DFT results

r2SCAN run on Ti3Ni3Pd [P63/m, no. 176] finished: n(Ti 3d) per atom summed over filled states = 2.9, Ti 3d-band center vs. E_F (occupied states) = -2.24 eV, n(Ni 3d) per atom summed over filled states = 8.8, Ni 3d-band center vs. E_F (occupied states) = -2.50 eV, n(Pd 4d) per atom summed over filled states = 9.2, Pd 4d-band center vs. E_F (occupied states) = -4.17 eV